Relaxed structures from a DFT study of Si on Al's site next to interstitial H in Al2O3 (R-3c)

They can include metastable forms and reference structures, such as a clean host or a free molecule. Learned potentials proposed many of the starting structures, and made any amorphous part.

A periodic cell (Al75HO114Si, charge +2), relaxed in HSE06:
191
Lattice="4.7596 10.9917 -4.3321 7.1393 -9.6178 -4.3321 -11.8989 -1.374 -4.3321" pbc="T T T"
Al -0.008 -0.001 -11.077
Al -0.008 -2.75 -10.592
Al -2.389 1.362 -10.585
Al 2.373 1.383 -10.588
O -3.115 -5.385 -9.756
O -0.933 -4.118 -9.755
O -3.121 -2.862 -9.753
O 1.646 -2.862 -9.756
O -0.74 -1.262 -9.759
O 4.025 -1.262 -9.757
O 1.446 0.002 -9.763
O -0.736 1.262 -9.752
O 4.024 1.257 -9.751
O -3.112 2.859 -9.753
O -3.11 5.396 -9.762
O -3.313 -0.006 -9.747
O 6.21 -0.009 -9.736
O 1.648 2.862 -9.747
O -0.926 4.114 -9.744
Al 2.372 -1.372 -8.965
Al -4.731 -5.52 -8.905
Al -0.008 -5.495 -8.908
Al -2.387 -1.38 -8.908
Al 7.137 -1.377 -8.904
Al 0 2.747 -8.904
Al 4.756 2.749 -8.907
Al -4.765 2.751 -8.901
Al -2.38 6.868 -8.899
Al -4.742 -8.237 -8.4
Al -2.386 -4.123 -8.428
Al 2.372 -4.128 -8.427
Al -4.743 0.012 -8.416
Al -0.023 0.01 -8.44
Al 4.748 0.002 -8.424
Al 9.483 0.008 -8.399
Al -2.379 4.12 -8.415
Al 2.379 4.128 -8.422
Al -4.758 8.217 -8.383
O -3.846 -9.62 -7.591
O -6.403 -8.377 -7.602
O -1.658 -8.359 -7.581
O -4.016 -6.76 -7.58
O 0.726 -6.756 -7.58
O -6.188 -5.549 -7.564
O -1.459 -5.491 -7.583
O 3.304 -5.494 -7.571
O 5.498 -4.26 -7.582
O -4.043 -4.238 -7.588
O 0.726 -4.231 -7.58
O -6.422 -2.64 -7.584
O -1.667 -2.637 -7.584
O 3.099 -2.627 -7.575
O 7.849 -2.631 -7.579
O -3.844 -1.372 -7.577
O 0.884 -1.384 -7.613
O 10.439 -1.357 -7.607
O -6.407 -0.104 -7.564
O -1.66 -0.111 -7.579
O 3.081 -0.108 -7.593
O 7.838 -0.115 -7.575
O -4.032 1.489 -7.575
O 0.721 1.484 -7.582
O 5.474 1.487 -7.578
O 10.24 1.478 -7.588
O -1.46 2.747 -7.577
O 8.058 2.747 -7.578
O -6.221 2.752 -7.579
O 3.298 2.756 -7.577
O -4.032 4.01 -7.583
O 0.73 4.01 -7.577
O 5.489 4.018 -7.58
O -6.414 5.615 -7.587
O -1.652 5.609 -7.582
O 3.112 5.619 -7.583
O -3.837 6.858 -7.576
O 0.922 6.877 -7.576
O -6.413 8.134 -7.592
O -1.66 8.132 -7.586
O -4.053 9.726 -7.602
O 5.63 -1.381 -7.535
Al 4.759 -2.816 -6.781
Al -7.139 -6.9 -6.725
Al -2.37 -6.868 -6.734
Al 2.374 -6.875 -6.739
Al -0.032 -2.766 -6.749
Al -4.756 -2.748 -6.733
Al 9.512 -2.741 -6.748
Al -7.145 1.388 -6.729
Al -2.384 1.377 -6.739
Al 2.373 1.395 -6.747
Al 7.121 1.382 -6.735
Al -4.765 5.485 -6.738
Al 0.001 5.497 -6.744
Al 4.76 5.504 -6.742
Al -2.388 9.618 -6.744
Al 2.27 -1.343 -6.388
Al 0 -5.5 -6.259
Al 4.752 -5.517 -6.257
Al -2.393 -1.371 -6.26
Al -4.765 2.746 -6.253
Al -9.519 2.751 -6.261
Al -0.008 2.756 -6.262
Al 4.755 2.763 -6.259
Al -2.378 6.864 -6.257
Al 2.383 6.867 -6.258
Al 2.368 -9.62 -6.25
Al -4.75 -5.504 -6.241
Al -7.138 -1.365 -6.226
Al 7.122 -1.373 -6.25
Al 7.136 6.855 -6.248
O 4.03 -9.742 -5.41
O 1.65 -8.131 -5.412
O -0.923 -6.868 -5.415
O 3.842 -6.878 -5.409
O -3.107 -5.605 -5.411
O 1.655 -5.604 -5.416
O 6.405 -5.641 -5.407
O -5.497 -4.01 -5.422
O -0.724 -4.004 -5.413
O 4.04 -3.983 -5.413
O -8.093 -2.726 -5.401
O -3.307 -2.748 -5.415
O 1.461 -2.713 -5.412
O 6.182 -2.749 -5.401
O -5.491 -1.487 -5.41
O -0.735 -1.484 -5.412
O -7.886 0.11 -5.412
O -3.098 0.111 -5.392
O 1.633 0.112 -5.424
O 6.391 0.11 -5.405
O -10.458 1.373 -5.418
O -5.689 1.372 -5.41
O -0.927 1.38 -5.406
O 3.83 1.385 -5.407
O -7.875 2.635 -5.414
O -3.112 2.635 -5.41
O 1.637 2.627 -5.397
O 6.404 2.635 -5.409
O -5.492 4.235 -5.413
O -0.731 4.237 -5.416
O 4.026 4.244 -5.415
O -3.305 5.498 -5.406
O 1.456 5.5 -5.414
O 6.214 5.498 -5.417
O -0.732 6.763 -5.408
O 4.037 6.776 -5.424
O 1.677 8.369 -5.405
O 6.422 8.365 -5.422
O 3.893 -1.401 -5.342
Al 4.752 -8.26 -4.568
Al -2.384 -4.119 -4.572
Al 2.373 -4.124 -4.586
H 3.305 -1.661 -4.588
Al -9.533 0.012 -4.569
Al -4.763 0.003 -4.566
Al -0.012 0.005 -4.624
Al -2.382 4.12 -4.58
Al 2.38 4.126 -4.575
Al 4.766 8.251 -4.575
Al 4.792 0.09 -4.519
Al 2.378 -6.869 -4.089
Al -4.763 -2.748 -4.088
Al -0.014 -2.745 -4.095
Al -7.143 1.375 -4.084
Al -2.389 1.387 -4.091
Al 2.377 1.381 -4.094
Al 0.006 5.491 -4.103
Al 4.755 5.5 -4.091
Al 4.868 -2.83 -4.023
O 3.116 -5.361 -3.255
O 3.137 -2.791 -3.303
O 0.92 4.118 -3.251
O 3.101 5.389 -3.253
O 0.941 -4.095 -3.25
O -1.651 -2.847 -3.247
O -4.034 -1.262 -3.244
O 0.705 -1.219 -3.206
O -6.221 -0.002 -3.245
O -1.412 0.002 -3.205
O 3.288 0.007 -3.239
O 0.702 1.219 -3.208
O -4.027 1.257 -3.24
O -1.649 2.849 -3.241
O 3.1 2.858 -3.245
Al -2.401 -1.383 -2.402
Al 2.378 -1.362 -2.359
Al -0.001 2.765 -2.406
Si -0.011 0.002 -1.98
O -0.849 -1.298 -1.142
O 1.541 -0.081 -1.139
O -0.707 1.382 -1.139

A periodic cell (Al75HO114Si, charge +1, net moment 1 μB), relaxed in HSE06:
191
Lattice="4.7596 10.9917 -4.3321 7.1393 -9.6178 -4.3321 -11.8989 -1.374 -4.3321" pbc="T T T"
Al 0.004 -0.007 -11.169
Al 0.006 -2.74 -10.581
Al -2.437 1.399 -10.627
Al 2.372 1.395 -10.59
O 4.02 -1.26 -9.75
O -3.313 0.013 -9.766
O -0.749 1.343 -9.752
O 1.639 2.882 -9.756
O -0.935 4.166 -9.76
O -3.101 -5.376 -9.747
O -0.916 -4.1 -9.73
O 1.652 -2.851 -9.743
O -3.103 -2.849 -9.746
O -0.739 -1.161 -9.736
O 1.377 0.035 -9.706
O 6.209 -0.002 -9.747
O 4.014 1.256 -9.744
O -3.117 2.871 -9.748
O -3.115 5.393 -9.741
Al -4.752 -5.493 -8.911
Al 0.001 -5.501 -8.896
Al -2.41 -1.364 -8.915
Al 2.397 -1.39 -8.893
Al 7.138 -1.372 -8.905
Al 4.758 2.733 -8.902
Al -4.772 2.752 -8.901
Al 0.006 2.89 -8.902
Al -2.376 6.88 -8.903
Si -0.17 0.26 -8.587
Al -4.766 -8.228 -8.436
Al -2.374 -4.112 -8.422
Al 2.394 -4.134 -8.406
Al -4.767 0.016 -8.426
Al 4.753 -0.012 -8.422
Al 9.511 0 -8.431
Al -2.41 4.15 -8.421
Al 2.399 4.131 -8.421
Al -4.751 8.243 -8.429
O -1.674 0.018 -7.697
O 0.673 1.536 -7.665
O -3.849 -9.606 -7.583
O -6.416 -8.351 -7.58
O -1.66 -8.355 -7.581
O 0.728 -6.781 -7.573
O -4.032 -6.748 -7.587
O -6.209 -5.486 -7.581
O -1.457 -5.492 -7.577
O 3.312 -5.51 -7.577
O 0.738 -4.288 -7.559
O 5.51 -4.252 -7.577
O -4.023 -4.217 -7.581
O 3.191 -2.683 -7.577
O -6.403 -2.63 -7.577
O -1.632 -2.602 -7.582
O 7.875 -2.632 -7.581
O -3.814 -1.353 -7.581
O 5.689 -1.374 -7.578
O 10.447 -1.352 -7.559
O -6.413 -0.11 -7.582
O 3.081 -0.138 -7.592
O 7.867 -0.108 -7.584
O -4.047 1.502 -7.583
O 5.473 1.475 -7.579
O 10.243 1.499 -7.588
O 3.284 2.732 -7.584
O 8.051 2.744 -7.589
O -6.228 2.752 -7.575
O -1.468 2.796 -7.583
O -4.046 4.018 -7.578
O 0.733 4.04 -7.582
O 5.478 3.997 -7.578
O -6.416 5.616 -7.572
O -1.653 5.621 -7.582
O 3.11 5.609 -7.573
O -3.839 6.874 -7.578
O 0.925 6.881 -7.578
O -6.404 8.13 -7.577
O -1.655 8.139 -7.581
O -4.054 9.732 -7.563
O 1.101 -1.698 -7.49
H 0.478 -0.782 -7.548
Al -7.14 -6.853 -6.742
Al -2.386 -6.86 -6.744
Al 2.386 -6.884 -6.74
Al -0.019 -2.863 -6.673
Al 4.803 -2.773 -6.736
Al -4.757 -2.735 -6.737
Al 9.523 -2.745 -6.738
Al 2.366 1.348 -6.75
Al -7.145 1.376 -6.739
Al -2.407 1.426 -6.732
Al 7.123 1.368 -6.742
Al -4.763 5.501 -6.732
Al -0.004 5.52 -6.733
Al 4.758 5.483 -6.725
Al -2.387 9.621 -6.739
Al 2.376 -9.627 -6.261
Al -4.755 -5.466 -6.27
Al 4.764 -5.505 -6.255
Al -7.136 -1.371 -6.256
Al 7.144 -1.37 -6.261
Al 4.746 2.74 -6.256
Al -9.518 2.752 -6.26
Al -4.778 2.758 -6.253
Al -0.022 2.775 -6.25
Al -2.384 6.87 -6.257
Al 0.012 -5.54 -6.249
Al 2.433 -1.452 -6.198
Al -2.378 -1.387 -6.244
Al 2.382 6.87 -6.249
Al 7.131 6.869 -6.242
O 1.639 0.082 -5.457
O 4.032 -9.732 -5.422
O 1.65 -8.146 -5.414
O 6.414 -8.135 -5.423
O -0.926 -6.883 -5.409
O 3.839 -6.879 -5.42
O -3.108 -5.6 -5.415
O 1.657 -5.629 -5.402
O 6.416 -5.611 -5.416
O -5.485 -3.995 -5.415
O -0.728 -4.041 -5.399
O 4.048 -4.024 -5.399
O -8.061 -2.739 -5.41
O -3.295 -2.747 -5.415
O 6.232 -2.748 -5.417
O -10.249 -1.484 -5.412
O -5.48 -1.478 -5.421
O -0.713 -1.491 -5.448
O 4.058 -1.497 -5.396
O -7.87 0.11 -5.414
O -3.094 0.114 -5.437
O 6.416 0.113 -5.411
O -10.442 1.375 -5.421
O -5.684 1.374 -5.416
O -0.921 1.376 -5.44
O 3.826 1.358 -5.421
O -7.871 2.636 -5.413
O -3.114 2.64 -5.416
O 1.637 2.618 -5.442
O 6.4 2.637 -5.416
O -5.492 4.239 -5.407
O -0.731 4.245 -5.415
O 4.022 4.228 -5.415
O -3.303 5.491 -5.418
O 1.456 5.496 -5.413
O 6.208 5.494 -5.403
O -0.731 6.763 -5.413
O 4.025 6.757 -5.401
O 1.654 8.357 -5.412
O 6.409 8.36 -5.408
O 3.84 9.62 -5.411
O 1.472 -2.797 -5.34
Al 4.76 -8.243 -4.597
Al -2.384 -4.123 -4.56
Al -9.52 0.005 -4.58
Al -4.755 0.004 -4.578
Al 0.001 -0.006 -4.587
Al 4.767 0.001 -4.565
Al -2.377 4.125 -4.568
Al 2.375 4.113 -4.578
Al 4.759 8.239 -4.572
Al 2.401 -4.154 -4.545
Al 2.369 -6.88 -4.093
Al 0.025 -2.765 -4.054
Al -4.763 -2.742 -4.089
Al 4.766 -2.749 -4.082
Al -7.141 1.366 -4.091
Al -2.374 1.371 -4.093
Al 2.382 1.367 -4.099
Al 0.01 5.497 -4.089
Al 4.754 5.499 -4.081
O -4.027 -1.261 -3.254
O -6.22 -0.006 -3.25
O -1.452 -0.007 -3.264
O 3.3 -0.005 -3.255
O -4.027 1.253 -3.257
O 0.732 1.255 -3.266
O -1.644 2.85 -3.256
O 3.105 2.856 -3.259
O 0.928 4.116 -3.257
O 3.108 -5.395 -3.242
O 0.924 -4.14 -3.217
O -1.641 -2.859 -3.249
O 3.12 -2.868 -3.229
O 0.733 -1.262 -3.247
O 3.108 5.387 -3.243
Al -2.378 -1.375 -2.411
Al 2.386 -1.377 -2.405
Al 0.006 2.743 -2.417
Al 0.005 -0.003 -1.935

A periodic cell (Al75HO114Si), relaxed in HSE06:
191
Lattice="4.7596 10.9917 -4.3321 7.1393 -9.6178 -4.3321 -11.8989 -1.374 -4.3321" pbc="T T T"
Al 0.009 -0.01 -11.064
Al 0.019 -2.745 -10.589
Al -2.375 1.364 -10.587
Al 2.371 1.366 -10.587
O -0.921 -4.118 -9.758
O -3.101 -2.86 -9.753
O -0.725 -1.265 -9.752
O 6.215 -0.003 -9.751
O 4.024 1.259 -9.758
O -3.101 2.849 -9.752
O -0.919 4.112 -9.755
O -3.1 -5.388 -9.75
O 1.656 -2.855 -9.734
O 4.022 -1.26 -9.742
O -3.293 -0.002 -9.743
O 1.459 -0.004 -9.736
O -0.729 1.258 -9.75
O 1.649 2.858 -9.749
O -3.099 5.363 -9.733
Al -4.742 -5.513 -8.906
Al 0.003 -5.495 -8.909
Al -2.372 -1.378 -8.905
Al 7.139 -1.37 -8.907
Al -4.753 2.749 -8.907
Al -0.001 2.745 -8.907
Al 4.751 2.741 -8.906
Al -2.394 6.876 -8.917
Al 2.381 -1.374 -8.818
Al -4.767 8.227 -8.501
Al -4.74 -8.239 -8.404
Al -2.378 -4.125 -8.425
Al 2.38 -4.115 -8.417
Al -4.74 0.006 -8.421
Al 0.009 -0.003 -8.415
Al 4.753 -0.008 -8.418
Al 9.505 0.009 -8.407
Al -2.377 4.127 -8.423
Al 2.376 4.123 -8.422
O -3.845 -9.618 -7.581
O -6.399 -8.376 -7.605
O -1.659 -8.359 -7.581
O -4.019 -6.761 -7.584
O 0.724 -6.766 -7.58
O -6.195 -5.521 -7.589
O -1.462 -5.502 -7.585
O 3.303 -5.501 -7.582
O 0.715 -4.254 -7.601
O -4.026 -4.236 -7.579
O 5.494 -4.237 -7.583
O -6.409 -2.636 -7.58
O -1.65 -2.637 -7.583
O 3.106 -2.649 -7.559
O 7.882 -2.632 -7.59
O -3.829 -1.374 -7.577
O 0.912 -1.366 -7.555
O 5.703 -1.38 -7.597
O 10.451 -1.359 -7.604
O -6.375 -0.095 -7.577
O -1.647 -0.11 -7.573
O 3.119 -0.109 -7.561
O 7.869 -0.111 -7.579
O -4.021 1.491 -7.579
O 0.721 1.507 -7.593
O 5.487 1.484 -7.582
O 10.252 1.48 -7.583
O 8.067 2.73 -7.583
O -6.213 2.751 -7.583
O -1.458 2.754 -7.579
O 3.298 2.751 -7.583
O -4.029 4.01 -7.581
O 0.726 4.02 -7.58
O 5.482 4.005 -7.581
O -6.405 5.613 -7.582
O -1.651 5.614 -7.582
O 3.104 5.611 -7.577
O -3.842 6.872 -7.6
O 0.916 6.878 -7.582
O -6.404 8.134 -7.6
O -1.663 8.138 -7.589
O -4.054 9.723 -7.62
Al 0.008 -2.761 -6.764
Al 4.76 -2.743 -6.757
Al 2.376 1.37 -6.761
Al -7.141 -6.884 -6.745
Al -2.375 -6.873 -6.734
Al 2.372 -6.873 -6.739
Al -4.762 -2.747 -6.741
Al 9.53 -2.738 -6.745
Al -7.132 1.376 -6.74
Al -2.377 1.381 -6.739
Al 7.135 1.369 -6.734
Al -4.754 5.504 -6.736
Al -0.006 5.505 -6.741
Al 4.763 5.498 -6.74
Al -2.402 9.615 -6.744
Al 2.364 -9.623 -6.258
Al -4.764 -5.498 -6.259
Al -0.006 -5.497 -6.258
Al 4.753 -5.5 -6.261
Al -2.381 -1.376 -6.259
Al 7.142 -1.383 -6.257
Al -9.51 2.753 -6.26
Al -4.76 2.755 -6.259
Al 0.006 2.763 -6.261
Al 4.76 2.751 -6.259
Al -2.387 6.88 -6.262
Al 2.383 6.872 -6.261
Al -7.145 -1.361 -6.244
Al 7.152 6.866 -6.241
Al 2.378 -1.384 -5.999
O 1.385 -2.88 -5.465
O 4.161 -1.485 -5.455
O 1.582 0.232 -5.457
O 4.024 -9.737 -5.414
O 1.647 -8.143 -5.412
O -0.927 -6.872 -5.415
O 3.846 -6.89 -5.423
O -3.12 -5.614 -5.413
O 1.65 -5.635 -5.416
O 6.411 -5.65 -5.411
O -5.496 -4.009 -5.42
O -0.772 -4.026 -5.418
O 4.038 -4.022 -5.418
O 6.252 -2.781 -5.421
O -8.088 -2.737 -5.446
O -3.311 -2.745 -5.415
O -5.491 -1.482 -5.412
O -0.731 -1.484 -5.399
O -7.869 0.127 -5.401
O -3.099 0.113 -5.399
O 6.432 0.116 -5.414
O -10.45 1.374 -5.417
O -5.679 1.379 -5.414
O -0.935 1.393 -5.405
O 3.839 1.381 -5.414
O -7.866 2.64 -5.418
O -3.111 2.643 -5.411
O 6.417 2.639 -5.42
O 1.648 2.673 -5.399
O -5.485 4.236 -5.419
O -0.729 4.242 -5.415
O 4.035 4.244 -5.417
O -3.3 5.501 -5.419
O 1.457 5.51 -5.415
O 6.219 5.497 -5.413
O -0.727 6.765 -5.421
O 4.034 6.774 -5.42
O 1.675 8.372 -5.413
O 6.402 8.361 -5.445
O 3.88 9.7 -5.441
Al 4.754 -8.26 -4.571
Al 2.388 -4.163 -4.563
Al -2.404 -4.129 -4.576
Al -9.529 0.002 -4.576
Al -4.764 0.004 -4.573
Al -0.026 0.02 -4.603
Al 4.79 0.017 -4.563
Al -2.38 4.135 -4.577
Al 2.385 4.146 -4.574
Al 4.778 8.251 -4.578
H 2.333 -1.394 -4.32
Al 2.375 -6.897 -4.091
Al -0.033 -2.775 -4.11
Al 4.798 -2.769 -4.108
Al -4.772 -2.745 -4.096
Al -7.146 1.373 -4.09
Al -2.397 1.399 -4.09
Al 2.391 1.405 -4.108
Al 0.002 5.504 -4.095
Al 4.769 5.502 -4.092
O -4.035 -1.26 -3.251
O 3.114 5.396 -3.255
O 3.105 -5.436 -3.248
O 0.923 -4.117 -3.248
O 3.199 -2.995 -3.2
O -1.666 -2.853 -3.245
O -6.223 -0.003 -3.249
O -1.452 0.033 -3.199
O 3.359 0.123 -3.199
O 0.702 1.228 -3.204
O -4.037 1.26 -3.247
O -1.646 2.861 -3.245
O 3.107 2.88 -3.246
O 0.922 4.129 -3.245
O 0.572 -1.212 -3.148
Al 2.409 -1.397 -2.686
Al -2.403 -1.373 -2.406
Al 0.002 2.767 -2.406
Si -0.004 -0.008 -1.955
O 1.536 -0.069 -1.134
O -0.707 1.384 -1.132

A periodic cell (Al75HO114Si), relaxed in HSE06:
191
Lattice="4.7596 10.9917 -4.3321 7.1393 -9.6178 -4.3321 -11.8989 -1.374 -4.3321" pbc="T T T"
Al 0.011 -0.01 -11.08
Al 0.009 -2.744 -10.596
Al -2.372 1.373 -10.588
Al 2.38 1.365 -10.596
O -0.922 4.119 -9.751
O -3.098 -5.387 -9.748
O -0.921 -4.12 -9.747
O -3.102 -2.861 -9.745
O 1.653 -2.859 -9.74
O -0.726 -1.264 -9.745
O 4.031 -1.261 -9.74
O -3.294 0.003 -9.743
O 1.458 -0.001 -9.74
O 6.216 0.002 -9.746
O -0.729 1.26 -9.746
O 4.029 1.261 -9.745
O -3.111 2.856 -9.75
O 1.653 2.858 -9.747
O -3.102 5.369 -9.736
Al -4.738 -5.51 -8.906
Al 0.002 -5.498 -8.914
Al -2.374 -1.374 -8.906
Al 2.381 -1.374 -8.893
Al 7.141 -1.372 -8.914
Al -4.757 2.744 -8.902
Al -0.001 2.748 -8.914
Al 4.758 2.743 -8.906
Al -2.383 6.874 -8.902
Al -4.759 8.244 -8.555
Al -4.762 -8.247 -8.419
Al -2.376 -4.123 -8.425
Al 2.379 -4.121 -8.428
Al -4.745 0.004 -8.419
Al 0.002 0.001 -8.428
Al 4.761 -0.002 -8.428
Al 9.525 -0.001 -8.422
Al -2.38 4.126 -8.422
Al 2.378 4.119 -8.425
O -3.843 -9.608 -7.569
O -6.416 -8.353 -7.581
O -1.652 -8.353 -7.581
O -4.031 -6.759 -7.584
O 0.727 -6.765 -7.583
O -6.212 -5.499 -7.581
O -1.462 -5.502 -7.583
O 3.301 -5.492 -7.573
O -4.028 -4.234 -7.582
O 0.72 -4.249 -7.594
O 5.487 -4.233 -7.578
O -6.417 -2.63 -7.591
O -1.649 -2.635 -7.578
O 3.108 -2.637 -7.571
O 7.877 -2.637 -7.583
O -3.833 -1.374 -7.578
O 0.923 -1.372 -7.571
O 5.7 -1.375 -7.594
O 10.441 -1.377 -7.581
O -6.413 -0.124 -7.585
O -1.646 -0.112 -7.573
O 3.111 -0.113 -7.571
O 7.876 -0.111 -7.583
O -4.028 1.486 -7.579
O 0.721 1.501 -7.594
O 5.487 1.482 -7.573
O 10.249 1.488 -7.581
O -6.215 2.742 -7.581
O 3.303 2.746 -7.578
O 8.062 2.746 -7.579
O -1.461 2.754 -7.583
O -4.032 4.009 -7.581
O 0.727 4.018 -7.583
O 5.488 4.007 -7.578
O -6.415 5.597 -7.569
O -1.647 5.608 -7.581
O 3.109 5.606 -7.582
O -3.834 6.873 -7.589
O 0.923 6.871 -7.584
O -6.408 8.128 -7.589
O -1.638 8.133 -7.569
O -4.034 9.73 -7.589
Al 0.005 -2.761 -6.762
Al 4.769 -2.738 -6.762
Al 2.368 1.377 -6.762
Al -7.146 -6.871 -6.735
Al -2.384 -6.878 -6.739
Al 2.375 -6.874 -6.739
Al -4.758 -2.748 -6.735
Al 9.529 -2.748 -6.739
Al -7.134 1.368 -6.735
Al -2.38 1.381 -6.739
Al 7.147 1.372 -6.739
Al -4.755 5.51 -6.747
Al -0.004 5.504 -6.739
Al 4.76 5.495 -6.735
Al -2.393 9.614 -6.747
Al 2.376 -9.623 -6.256
Al -4.762 -5.497 -6.257
Al -0.013 -5.507 -6.269
Al 4.758 -5.494 -6.255
Al -2.376 -1.373 -6.255
Al 7.157 -1.381 -6.269
Al -9.516 2.745 -6.257
Al 4.759 2.745 -6.255
Al -4.761 2.755 -6.256
Al -0.002 2.766 -6.269
Al -2.387 6.875 -6.264
Al 2.382 6.873 -6.257
Al -7.145 -1.388 -6.203
Al 2.381 -1.374 -6.21
Al 7.131 6.883 -6.203
O 1.421 -2.835 -5.459
O 4.125 -1.474 -5.459
O 1.595 0.187 -5.459
O 4.03 -9.725 -5.418
O 1.651 -8.14 -5.411
O 6.405 -8.125 -5.412
O -0.925 -6.874 -5.413
O 3.833 -6.867 -5.411
O -3.115 -5.615 -5.416
O 1.638 -5.633 -5.421
O 6.409 -5.607 -5.415
O -5.483 -4.009 -5.417
O -0.757 -4.025 -5.422
O 4.026 -4 -5.397
O -8.025 -2.751 -5.398
O 6.245 -2.766 -5.422
O -3.3 -2.746 -5.415
O -10.263 -1.453 -5.398
O -5.478 -1.484 -5.412
O -0.716 -1.486 -5.397
O -7.857 0.124 -5.404
O -3.103 0.114 -5.411
O 6.441 0.112 -5.421
O -10.444 1.378 -5.417
O -5.676 1.373 -5.418
O -0.937 1.399 -5.421
O 3.832 1.364 -5.397
O -7.865 2.637 -5.419
O -3.114 2.641 -5.411
O 6.411 2.63 -5.411
O 1.653 2.669 -5.422
O -5.485 4.234 -5.414
O -0.73 4.239 -5.413
O 4.033 4.231 -5.415
O -3.301 5.498 -5.413
O 1.456 5.505 -5.416
O 6.214 5.487 -5.412
O -0.73 6.758 -5.415
O 4.03 6.753 -5.417
O 6.391 8.325 -5.398
O 1.65 8.357 -5.419
O 3.822 9.621 -5.404
Al 4.757 -8.244 -4.57
Al 2.362 -4.178 -4.59
Al -2.402 -4.133 -4.574
Al -9.52 -0.005 -4.57
Al -4.757 0.003 -4.57
Al -0.039 0.044 -4.59
Al 4.818 0.012 -4.59
Al -2.381 4.126 -4.574
Al 2.382 4.147 -4.574
Al 4.766 8.245 -4.57
H 2.381 -1.374 -4.412
Al 2.378 -6.884 -4.086
Al -0.04 -2.796 -4.124
Al 4.822 -2.759 -4.124
Al -4.76 -2.744 -4.087
Al -7.142 1.37 -4.09
Al -2.39 1.383 -4.086
Al 2.359 1.433 -4.124
Al 0 5.499 -4.092
Al 4.765 5.495 -4.087
O 3.101 -5.375 -3.253
O 0.931 -4.119 -3.259
O -1.445 0.003 -3.253
O 0.728 1.253 -3.259
O 3.11 5.384 -3.252
O -1.655 -2.861 -3.249
O 3.166 -2.873 -3.15
O -4.025 -1.259 -3.249
O 0.69 -1.304 -3.15
O -6.214 -0.002 -3.248
O 3.286 0.055 -3.15
O -4.032 1.264 -3.247
O -1.652 2.863 -3.246
O 3.11 2.865 -3.249
O 0.922 4.123 -3.249
Si 2.381 -1.374 -3.002
Al -2.376 -1.367 -2.403
Al 0 2.748 -2.403
Al 0.017 0.001 -1.87
